Simulation summary

Be_B in Zn4B6O13 (space group I-43m) was studied in r²SCAN with HSE06 band edges (remark: further charges may be stable), where its emission width at 300 K (electron capture at charge 0) equals 0.78 eV.